According to DFT-r2SCAN, a chalcopyrite cadmium germanium diphosphide(001) slab in No. 122 (outermost layer half a plane of P, subsurface CdGe) has an outward displacement of the outermost P atoms relative to the slab centre of 0.11 angstrom.
At the r2SCAN with HSE06 band edges level, the H interstitial in Zr₅Ti₇O₂₄ in No. 7 (in the growth that favours it most) (remark: further charges may be stable) shows a formation energy (charge +1, Fermi level at VBM) of -2.10 eV and a formation energy (charge -1, Fermi level at VBM) of 5.95 eV.
According to r2SCAN with HSE06 band edges, Cu-site Mg in hexagonal delafossite copper scandium oxide (in the growth that favours it most) (remark: further charges may be stable) has a formation energy with the Fermi level at midgap of 2.83 eV.
At the DFT-r2SCAN level, a Hg₂ZnO₃(001) slab in No. 36 (outermost layer half a plane of O, subsurface Zn) shows a vacuum work function of 5.63 eV.
At the r2SCAN+rVV10 with HSE06 band edges level, a missing Te atom in defect chalcopyrite CdAl₂Te₄ shows a (2+/0) defect level above the top of the valence band of 0.74 eV, a (2+/0) defect level below the bottom of the conduction band of 1.83 eV, a (0/1−) defect level above the top of the valence band of 1.50 eV, a (0/1−) defect level below the bottom of the conduction band of 1.07 eV, a (1−/2−) defect level above the top of the valence band of 1.89 eV and a (1−/2−) defect level below the bottom of the conduction band of 0.69 eV.
At the DFT-HSE06 level, the vacancy–N complex (v(O)–N(O)) in cubic yttrium sesquioxide (remark: N_O–v_O(+5) may not be converged) shows a (5+/4+) defect level above the top of the valence band of 0.45 eV and a (5+/4+) defect level below the bottom of the conduction band of 5.21 eV.
At the r2SCAN+rVV10 with HSE06 band edges level, an In-on-P antisite defect in Ba₃In₂P₄ in No. 15 (site 8f at 0.12 0.33 0.03, in the growth that favours it most) (remark: further charges may be stable) shows a formation energy with the Fermi level at midgap of 2.00 eV.
At the DFT-HSE06 level, the (010) face of LiYW₂O₈ (lithium yttrium double tungstate) in No. 13 (outermost layer 4 O, subsurface Y, from the bulk band edges) shows an ionization potential (IP) of 8.58 eV.
According to r2SCAN+rVV10 with HSE06 band edges, As-site O in luzonite-type In₃GaAs₄ in No. 215 has a (1+/0) defect level above the top of the valence band of 0.58 eV and a (1+/0) defect level below the bottom of the conduction band of 0.00 eV.
According to DFT-r2SCAN, an YHfAu₄(100) slab in No. 123 (outermost layer half a plane of HfAu₂, subsurface YAu₂) has a mean of the two principal surface stresses (tension positive) of 0.7 N/m.
At the r2SCAN with HSE06 band edges level, the H interstitial in 27R-carborundum shows a (1+/1−) defect level above the top of the valence band of 1.83 eV and a (1+/1−) defect level below the bottom of the conduction band of 1.09 eV.
At the r2SCAN+rVV10 level, a random alloy of Cd0.938Cr0.062Se in P63mc shows an average magnitude of the local Cr spin moment (atomic spheres) of 3.43 μB.
According to r2SCAN with HSE06 band edges, Si vacancy in BaSiN2 in Cmce has a (3−/4−) defect level above the top of the valence band of 2.25 eV and a (3−/4−) defect level below the bottom of the conduction band of 1.87 eV.
According to r2SCAN+U, a randomly substituted solid solution of Sr₃VRuO₇ in No. 139 has a V/N of 12.8 Å^3/atom.
At the DFT-r2SCAN level, a Ti₃AlN(001) slab in No. 63 (outermost layer Ti, subsurface N) shows a vacuum work function of 3.76 eV.
At the r2SCAN with HSE06 band edges level, the H interstitial in MgBeSe₂ in No. 122 (in the growth that favours it most) shows a formation energy (charge +1, Fermi level at VBM) of 0.48 eV and a formation energy (charge -1, Fermi level at VBM) of 3.84 eV.